Na$_2$MgZnSTe$_2$ (Cm, No. 8) by TASK → calculated minimum direct band gap 3.606 eV
Rb2CdGeS4 (I-4), on the lattice of K2CdGeS4 by HSE → calculated minimum direct band gap 3.493 eV
GaB$_2$P$_3$ (P3m1, No. 156) by GGA-PBEsol (remark: doubtful: the gap is so narrow that the bands may be crossed or inverted) → calculated minimum direct band gap 1.293 eV
Cs$_3$RbAu$_2$P$_2$ (Pm, No. 6), +1.5% biaxial strain in the (001) plane by optB88-vdW → calculated minimum direct band gap 0.900 eV
HfZrTiS6 (P312) by HSE06+D3(BJ) → calculated minimum direct band gap 1.775 eV, directionally averaged hole effective mass (harmonic mean) 0.540 m₀, VRH shear modulus G 34.28 GPa, Young's modulus (Voigt–Reuss–Hill average) 82.95 GPa, elastic modulus C$_{11}$ 159.8 GPa, elastic modulus C$_{12}$ 31.01 GPa
FeRu$_3$Ga$_{12}$ (Amm2, No. 38) by GW (G₀W₀@r²SCAN) → calculated minimum direct band gap 0.796 eV
RbMgTlF$_4$ (I4mm, No. 107), +2.4% biaxial strain in the (001) plane by WC → calculated minimum direct band gap 4.309 eV
Cs$_2$TlCl$_5$ (I4mm, No. 107) by r²SCAN → calculated minimum direct band gap 2.785 eV
magnesium orthosilicate (P-3m1, No. 164), +3% biaxial strain in the (0001) plane by LDA (VWN) → calculated minimum direct band gap 4.427 eV; vs measured: unstrained Mg2SiO4 (forsterite, Pnma): band gap = 8.8 eV (298 K, approximate value)
ordered In$_{0.5}$Ga$_{0.5}$S (Pmn2$_1$, No. 31), -2.4% uniaxial strain along [010] by HSE → calculated minimum direct band gap 2.964 eV
strontium selenate (I4$_1$/amd, No. 141) by HISS+SOC → calculated minimum direct band gap 6.970 eV
Ga$_3$Al$_3$TeSe$_2$S$_3$ (P31m, No. 157), -2% biaxial strain in the (0001) plane by DSH+SOC → calculated minimum direct band gap 2.682 eV